Calculated properties

formula; symmetry; functional; result
lanthanum rhodium germanide LaRhGe; P4/nmm, #129; HSE06; bulk modulus 60 GPa
SrCaTi2O6; Imm2; HSE06; volume 11.5 Å³/atom